r²SCAN gives a neutral Y monovacancy in Al7YN8 [#8] (Y-rich regime) a formation enthalpy of 7.46 eV. HSE gives a (001)-oriented CuSeO4 surface [#11] (outermost layer O (out of SeO), subsurface Se (out of SeO) and 2 O, from the bulk band edges) an ionization potential (IP) of 10.66 eV. r²SCAN gives a (0001)-oriented AuYSi surface [#194] (outermost layer half a layer of Y, subsurface AuSi) a WF of 2.03 eV. r2SCAN with HSE06 band edges gives an O monovacancy in P2Te2O9 [#9] (at (0.07, 0.09, 0.17) on Wyckoff site 4a, growth optimized to form this defect) a formation energy ΔE_f with the Fermi level at the center of the bandgap of 1.81 eV. HSE gives a (201)-oriented stibnite Sb2S3 surface [#62] (outermost layer 2 Sb, subsurface 2 S, 2 S, S (out of SbS), Sb (out of SbS), Sb, half a layer of S and 2 S, from the bulk band edges) an ionization potential (IP) of 5.97 eV. r²SCAN predicts that a (101)-oriented SnMgHo surface [#139] (outermost layer Mg, subsurface Ho and, on the other side, outermost layer Ho, subsurface Sn) has a surface energy γ̄ (mean of top and bottom surfaces) of 1.35 J m-2 and an isotropic part of the mean tensile surface stress of 0.3 N/m. r2SCAN with HSE06 band edges gives a H interstitial defect in SrB2O4 [#60] a (+1/−1) defect level above the top of the valence band of 3.96 eV and a (+1/−1) defect level below the bottom of the conduction band of 2.87 eV. r2SCAN with HSE06 band edges gives substitutional F on the S site in CoSbS3 [#62] (Wyckoff 4c, x = 0.28, y = 0.25, z = 0.21, in the chemical potential limit that most favors the defect) a formation energy ΔE_f with the Fermi level at the center of the bandgap of 1.08 eV. r²SCAN predicts that a random solid solution of InRhO3 [#167] has a mean nearest-neighbour In–O distance of 2.17 angstrom and a mean nearest-neighbour Rh–O distance of 2.08 angstrom. r2SCAN+rVV10 with HSE06 band edges predicts that S vacancy in 3R-WS2 [R3m] (site 3a at 0 0 0.42, in the growth that favours it most) has a formation energy ΔE_f with the Fermi level at the center of the bandgap of 1.86 eV. r²SCAN predicts that a random alloy of Cu2Hg0.75Fe0.25SiS4 [Pmn21] has a site-averaged size of the atomic-sphere spin moment on iron of 3.25 μB. r2SCAN with HSE06 band edges gives substitutional F on the O site in TiK2O3 [#63] (8e site (0.37, 0, 0)) a zero-phonon line energy E_ZPL for capture of a hole by the defect with charge 0 of 4.26 eV, a relaxation energy for hole capture in charge state 0 of 0.56 eV, a mean phonon energy ħω for hole capture at q = 0 of 79 meV, a lower bound on the Huang–Rhys factor S for hole capture in charge state 0 of 7.0, a classical activation barrier to radiationless hole capture at a centre of charge 0 of 6.16 eV and an E_em (radiative h⁺ capture, initial charge 0) of 3.70 eV. HSE gives migration of the In(Hf)–V(Hf) pair in monoclinic HfO2 (charge state -5) (remark: The guest and the vacancy have formal charges of one sign, so they may repel, and be kept together only by the definition) a barrier to migration in the [0 0 1] direction of 2.96 eV and a highest transition state energy for dopant hopping of 1.02 eV. r2SCAN+rVV10 gives GaSe [#12] a shortest Ga–Ga distance of 2.41 angstrom and a distance between the nearest gallium and selenium atoms of 2.45 angstrom. r²SCAN predicts that a dilute Al solute in Ti4C3N [Pm-3m] (remark: it replaces Ti; with a chemical potential of -2.0 eV for the replaced atom) has a ΔH_sol (elemental solute reference) of 0.58 eV. HSE predicts that the (100) surface of SnVO(PO4) [P-1] (ending in O over Sn, from the bulk band edges) has an electron affinity χ of 2.93 eV. r2SCAN+rVV10 predicts that VP5O15 [#11] has a layer exfoliation energy of 17.2 meV/Å², a per-atom exfoliation energy of 28 meV per atom, a single-layer ionization energy (IE) of 8.58 eV and a single-layer electron affinity of 8.35 eV. r²SCAN gives a (101)-oriented Ca4P2O surface [#139] (outermost layer CaO, subsurface Ca and, on the other side, outermost layer Ca, subsurface P) a surface energy γ̄ (mean of top and bottom surfaces) of 0.81 J m-2 and an isotropic part of the mean tensile surface stress of 0.4 N/m. r2SCAN+rVV10 gives a neutral La monovacancy in BiNiLa2 [#62] (Wyckoff position 4c at (0.28, 0.25, 0.95), La-rich limit) a formation enthalpy of 2.78 eV. r²SCAN predicts that a neutral B vacancy in HoWB4 [Pbam] (site 4h at 0.11 0.55 0.5, B-rich) has a formation enthalpy of 2.83 eV. r2SCAN+rVV10 with HSE06 band edges predicts that substitutional N on the Te site in SnAg2Te2S [#36] has a number of unpaired spins in charge state 0 of 1 and a number of unpaired spins in charge state -1 of 0.00. r²SCAN predicts that a (0001)-oriented Ni3Ca surface [#166] (outermost layer Ni, subsurface Ca and, on the other side, outermost layer Ca, subsurface 3 Ni) has a surface energy γ̄ (mean of top and bottom surfaces) of 1.26 J m-2 and an isotropic part of the mean tensile surface stress of 2.4 N/m. HSE predicts that the complex formed by substitutional La on the Ca site and substitutional O on the F site in alpha-CaF2 has a (+1/0) defect level above the top of the valence band of 3.00 eV and a (+1/0) defect level below the bottom of the conduction band of 6.45 eV. r²SCAN predicts that a (001)-oriented TaZrSr2O6 surface [#12] (outermost layer half a layer of Ta, subsurface 2 O) has an isotropic surface stress f (tensile positive) of 0.1 N/m.